Formula & Space group & Case & Theory & Result \\
\hline
Sr4Sc4In3Ga & I4mm, no. 107 & [110] axis strained by +2%, remaining dimensions unchanged & PET-OMat-S (machine-learned potential) & lowest optical phonon at the zone centre (negative if imaginary) 58.76 cm⁻¹ \\
Al3PAsSb & C2221, no. 20 & pressure: 4.5 GPa & r2SCAN & lowest optical phonon at the zone centre (negative if imaginary) 75.87 cm⁻¹; mean lattice thermal conductivity at 300 K 35.16 W/(m K); mean lattice thermal conductivity at 300 K with a single isotope of each element 35.67 W/(m K) \\
ScPdCuGe2 & I-4m2, no. 119 & biaxially strained by -3.6% in the (001) plane & HISS & lowest optical phonon at the zone centre (negative if imaginary) 87.49 cm⁻¹ \\
PbSnSSe & R-3m, no. 166 & - & r2SCAN & lowest optical phonon at the zone centre (negative if imaginary) -45.52 cm⁻¹ \\
Rb2CdF2I2 & I4/mmm, no. 139 & biaxially strained by -1.5% in the (001) plane & SOGGA & lowest optical phonon at the zone centre (negative if imaginary) 37.71 cm⁻¹; mean electronic relative permittivity 3.499; long-wavelength refractive index (mean over directions) 1.871; birefringence (extraordinary less ordinary index) 0.149 \\
TiAgZnAl & Pmmm & - & PBEsol & lowest optical phonon at the zone centre (negative if imaginary) 108.5 cm⁻¹ \\
Ag2CdSnSTe3 & Cm, no. 8 & [010] axis strained by -3%, remaining dimensions unchanged & PET-OMat-S (machine-learned potential) & lowest optical phonon at the zone centre (negative if imaginary) 23.98 cm⁻¹ \\
GeIBr2 & C2/m, no. 12 & pressure: 4 GPa & rVV10 & lowest optical phonon at the zone centre (negative if imaginary) 32.39 cm⁻¹ \\